Calculated properties

- Hg5Se4Te [I-4m2, no. 119], +0.5% uniaxial strain parallel to [100]: optB88-vdW cell volume per atom 32.4 Å3/atom
- ZrP2S6 [Fdd2]: DFT-PBEsol cell volume per atom 27.4 Å3/atom